{"compound": "oxygen vacancy in amorphous In–Ga–O (In:Ga = 1:1)", "system": "180-atom supercell, sample 2", "method": "DD-PBE0", "remark": "a learned potential made the glass; not checked against measurements; corrected for the glass's own relaxation", "percolation threshold energy for long-range hopping above the most stable site, charge state +2 [eV]": 1.22}
{"compound": "interstitial H in amorphous InGaZnO4 of low density (4.75 g/cm³)", "system": "168-atom sample no. 5", "method": "DD-PBE0", "remark": "a learned potential made the glass; the activation energy is too high, to judge by measurements", "percolation threshold energy for long-range hopping above the most stable site, charge state +1 [eV]": 1.60}
{"compound": "interstitial H in amorphous In-Ga-Zn oxide (In:Ga:Zn = 2:2:1)", "system": "168-atom sample no. 8", "method": "HISS", "remark": "a learned potential made the glass; the activation energy is too high, to judge by measurements", "percolation threshold energy for long-range hopping above the most stable site, charge state +1 [eV]": 1.34}
{"compound": "a-In-Ga-Zn-O (In:Ga:Zn = 1:3:2) containing an H_i defect", "system": "mean value over samples", "method": "DD-PBE0", "remark": "a learned potential made the glass; the activation energy is too high, to judge by measurements", "percolation threshold energy for long-range hopping above the most stable site, charge state +1 [eV]": 1.40}
{"compound": "H interstitial in an amorphous In-Zn mixed oxide (In:Zn = 1:2 by moles of metal)", "system": "156-atom supercell, sample 3", "method": "DD-PBE0", "remark": "a learned potential made the glass; the activation energy is too high, to judge by measurements", "percolation threshold energy for long-range hopping above the most stable site, charge state +1 [eV]": 1.49}
{"compound": "oxygen vacancy in amorphous In–Ga–O (In:Ga = 3:1)", "system": "180-atom supercell, sample 8", "method": "HISS", "remark": "a learned potential made the glass; not checked against measurements; the highest saddle's energy is only estimated; corrected for the glass's own relaxation", "percolation threshold energy for long-range hopping above the most stable site, charge state +2 [eV]": 2.00}
{"compound": "oxygen vacancy in amorphous indium–gallium–zinc oxide (In:Ga:Zn atomic ratio 3:2:1)", "system": "174-atom supercell, sample 7", "method": "HISS", "remark": "a learned potential made the glass; not checked against measurements", "percolation threshold energy for long-range hopping above the most stable site, charge state +2 [eV]": 1.39}
{"compound": "H interstitial in an amorphous In-Zn mixed oxide (In:Zn = 2:1 by moles of metal)", "system": "168-atom supercell, sample 7", "method": "DD-PBE0", "remark": "a learned potential made the glass; the activation energy is too high, to judge by measurements", "percolation threshold energy for long-range hopping above the most stable site, charge state +1 [eV]": 1.40}
{"compound": "hydrogen interstitial (H_i) in amorphous Ga₂O₃", "system": "180-atom supercell, sample 1", "method": "DD-PBE0", "remark": "a learned potential made the glass; the activation energy is too high, to judge by measurements", "percolation threshold energy for long-range hopping above the most stable site, charge state +1 [eV]": 1.54}
{"compound": "an O vacancy in amorphous In-Ga oxide (In:Ga = 1:2)", "system": "180-atom sample no. 1", "method": "DFT (r2SCAN)", "remark": "a learned potential made the glass; not checked against measurements; a lower path may be missing", "percolation threshold energy for long-range hopping above the most stable site, charge state +2 [eV]": 1.25}
{"compound": "a-In-Ga-Zn-O (In:Ga:Zn = 5:1:3) containing an H_i defect", "system": "168-atom supercell, sample 1", "method": "DFT (r2SCAN)", "remark": "a learned potential made the glass; the activation energy is too high, to judge by measurements", "percolation threshold energy for long-range hopping above the most stable site, charge state +1 [eV]": 1.18}
{"compound": "H interstitial in an amorphous Ga-Zn mixed oxide (Ga:Zn = 2:1 by moles of metal)", "system": "168-atom supercell, sample 7", "method": "HISS", "remark": "a learned potential made the glass; the activation energy is too high, to judge by measurements", "percolation threshold energy for long-range hopping above the most stable site, charge state +1 [eV]": 1.44}